Lu2Si2O7 (C2/m) was studied in PBEsol, where its mean distance from the Lu site to its 6 nearest neighbours equals 2.220 Å.